formula & case & functional & remark & result \\
\hline
hexagonal molybdenum ditelluride & point defect B_Te, using elemental reference phases for the atomic chemical potentials & rev-vdW-DF2 with HSE06 band edges & not checked against measurements & energy of defect formation with the Fermi level at the gap centre 2.44 eV; equilibrium charge state for a mid-gap Fermi level -1 e \\
initially bare wurtzite ZnO(10-10) with 0.7 × 10¹⁴ O cm⁻² each replaced by 2 Br & 1.34 nm² surface cell & HSE06//r2SCAN+rVV10 & - & ΔE_vac vs. the unmodified surface (referenced to the potential deep in the slab) 0.30 eV \\
amorphous In-Ga-Zn-O (In:Ga:Zn = 3:1:1) & O atom (bonded to 2 In and 1 Ga at 1.88 to 2.15 Å) (the lower in coupling of 2 such), pristine, quenched model 4 & DFT-r2SCAN & such values missed their lab check; a learned potential made the glass & C_Q (e²qQ/h) of ¹⁷O 2.47 MHz; quadrupolar asymmetry parameter η_Q 0.46 \\
α-quartz germania & point defect Va_O, charge +1, spin 1/2, about C1 symmetry, nucleus: Ge with 3 O at 1.76 to 1.77 Å, with the most spin & DFT-HSE06 & this charge is never the stable one; the isotropic part lacks core polarization & ⁷³Ge A-tensor principal component with the smallest absolute value -603 MHz; principal HFCC A(⁷³Ge), intermediate in magnitude -604 MHz; germanium-73 hyperfine interaction along the principal axis of strongest coupling -670 MHz \\
alpha-quartz silicon dioxide & point defect Al_i & DD-RSH-CAM & - & closest aluminum–oxygen distance, charge state +3 1.77 Å; closest aluminum–oxygen distance, charge state +1 1.65 Å; closest aluminum–oxygen distance, charge state -1 1.69 Å; closest aluminum–oxygen distance, charge state -2 1.72 Å; closest aluminum–oxygen distance, charge state -3 1.74 Å \\
gaseous RhMeF⁺ & triplet, cation of: fluoro(methyl)rhodium & ωB97X-D3(BJ) & - & zero point energy (ZPE) 1.009 eV; minimum harmonic frequency ω_min 127 cm^-1; largest harmonic wavenumber 3214 cm^-1 \\
a regular O atom near the interface of amorphous HfO2 on amorphous In3GaZn2O8 & 2.1 Å into the amorphous HfO2 from interface 2, total charge +1, reaction: O-H → H on another O, sought towards the channel's middle & DFT-r2SCAN & one path at one site in one model; the start is hardly a minimum; not checked against measurements & energy barrier from the initial state to the transition state 0.01 eV; ΔE_rxn -0.46 eV \\
O-site Cl in amorphous In-Ga mixed oxide ([In]:[Ga] = 1:1) & in place of an O atom that was bonded to Ga at 1.84 and 1.84 Å and In at 2.18 Å, Fermi level at the bottom of the conduction band, with 1/2 Cl2 and 1/2 O2 as references & HISS & a learned potential made the glass; not checked against measurements; one site in one model; the ion has left its site, so it's more like an interstitial near a neutral vacancy & defect formation energy, q = -1 3.32 eV \\